Simulation summary

GaNi5Li2 (space group I4/mmm, no. 139) was studied in DFT (PBE), where its B0 equals 126 GPa.